Q: What does HSEsol give for the rhombohedral MgCrO<sub>3</sub> (0001) surface (R-3, #148) (9.1 Å film) (remark: doubtful)?
A: The electron affinity is 7.33 eV.

Task: estimate the LDA result for the tetragonal Pb<sub>3</sub>Sn<sub>2</sub>S<sub>4</sub>Se (100) surface (I4mm, #107) (8.3 Å film).
Answer: electron affinity 3.85 eV

Q: What does r²SCAN give for the (010) surface of MgZn4Se4Te (Cm) (8.2 Å film)?
A: The electron affinity is 3.39 eV.

Task: estimate the rVV10 result for a 2D form of hexagonal tungsten ditelluride (P-6m2, #187) (1 layer).
Answer: electron affinity 3.80 eV

Task: estimate the PBEsol result for the monoclinic GaAl<sub>4</sub>P<sub>4</sub>As (010) surface (Cm, #8) (5.8 Å film).
Answer: electron affinity 5.20 eV

Q: What does HISS+SOC give for the rhombohedral CsAcS<sub>2</sub> (11-20) surface (R3m, #160) (8.8 Å film)?
A: The electron affinity is 1.36 eV.

Q: What does HSE06 give for the hexagonal lithium peroxide (11-20) surface (P-6m2, #187) (4.7 Å film)?
A: The electron affinity is 1.30 eV.

Task: estimate the HSE06 result for the orthorhombic InRhO<sub>3</sub> (001) surface (Pnma, #62) (10.5 Å film).
Answer: electron affinity 3.87 eV

Q: What does r²SCAN give for the (010) surface of BaMo2F8 (Immm) (12.5 Å film) (remark: not the ground state)?
A: The electron affinity is 3.51 eV.

Task: estimate the HISS result for a neutral iodine-site vacancy in a sheet of copper(I) iodide (36-atom cell).
Answer: electron affinity 5.17 eV

Task: estimate the HSE06 result for the monoclinic nickel tungstate (010) surface (P2<sub>1</sub>/c, #14) (7.0 Å film).
Answer: electron affinity 5.55 eV

Task: estimate the SOGGA result for the (100) surface of Na2CN2 (C2/m) (14.2 Å film).
Answer: electron affinity 1.65 eV

Task: estimate the HSE03 result for the orthorhombic Ga<sub>2</sub>AlN<sub>2</sub>As (100) surface (Imm2, #44) (3.4 Å film) (remark: doubtful: this k-mesh is coarse for a metal).
Answer: electron affinity 3.47 eV

Q: What does r2SCAN+rVV10 give for a sheet of CoTeBr (C2/m) (1 layer)?
A: The electron affinity is 4.39 eV.

Q: What does HSE06 give for the trigonal Hg<sub>3</sub>S<sub>2</sub>Se (11-20) surface (P3m1, #156) (4.2 Å film)?
A: The electron affinity is 4.00 eV.

Task: estimate the r2SCAN+rVV10 result for the tetragonal Na<sub>2</sub>TlPS<sub>4</sub> (100) surface (I-42m, #121) (3.5 Å film).
Answer: electron affinity 3.58 eV

Q: What does HSE06 give for the (11-20) surface of RbCdIrCl6 (P312) (13.0 Å film)?
A: The electron affinity is 4.68 eV.

Task: estimate the r2SCAN+D3(BJ)-ATM+SOC result for the (110) surface of LuNbO4 (C2/m) (11.3 Å film).
Answer: electron affinity 2.61 eV

Task: estimate the SG4 result for the orthorhombic BaTeS<sub>3</sub> (001) surface (Pnma, #62) (22.0 Å film).
Answer: electron affinity 2.83 eV

Task: estimate the MGGAC result for the (100) surface of Ba2MgB2S6 (C2/m) (9.9 Å film).
Answer: electron affinity 2.07 eV

Q: What does LDA give for the tetragonal Cs<sub>2</sub>TiClBr<sub>5</sub> (100) surface (I4mm, #107) (7.5 Å film)?
A: The electron affinity is 4.90 eV.

Q: What does r2SCAN+D3(BJ)-ATM give for a 2D form of monoclinic WMoSSe<sub>3</sub> (P2<sub>1</sub>/m, #11) (1 layer) (remark: doubtful)?
A: The electron affinity is 4.05 eV.

Q: What does HISS give for tellurium at the selenium position in a sheet of Ni<sub>2</sub>SeS<sub>3</sub> (1 in 6) (remark: doubtful)?
A: The electron affinity is 5.03 eV.

Q: What does rev-vdW-DF2 give for a 2D form of rhombohedral MgSnSi<sub>2</sub>O<sub>6</sub> (R3, #146) (1 layer) (remark: doubtful)?
A: The electron affinity is 1.57 eV.

Q: What does HSE06+D3 give for a 2D form of monoclinic HfPt<sub>3</sub>Se<sub>8</sub> (C2/m, #12) (2 layers)?
A: The electron affinity is 4.64 eV.

Task: estimate the r²SCAN result for a 2D form of monoclinic Ge<sub>2</sub>PtS<sub>2</sub>Te<sub>2</sub> (C2/m, #12) (2 layers).
Answer: electron affinity 5.00 eV

Task: estimate the WC result for the rhombohedral silver chloride (11-20) surface (R3m, #160) (10.4 Å film).
Answer: electron affinity 4.83 eV
Experiment gives AgCl (Fm-3m) an electron affinity of 3 eV.

Task: estimate the r²SCAN result for the monoclinic Rb<sub>5</sub>Cl<sub>4</sub>I (100) surface (C2/m, #12) (20.5 Å film).
Answer: electron affinity 0.67 eV

Task: estimate the TASK result for the (11-20) surface of MgCdZnSe3 (P3m1) (6.2 Å film).
Answer: electron affinity 2.63 eV

Task: estimate the r²SCAN result for the rhombohedral CdGaSbTe (11-20) surface (R3m, #160) (8.8 Å film).
Answer: electron affinity 3.80 eV

Q: What does HSE06 give for the (10-10) surface of MgPb3S2Se2 (R-3m) (3.6 Å film)?
A: The electron affinity is 4.01 eV.

Q: What does PBEsol give for the monoclinic KBr<sub>2</sub> (010) surface (C2/m, #12) (4.9 Å film)?
A: The electron affinity is 3.90 eV.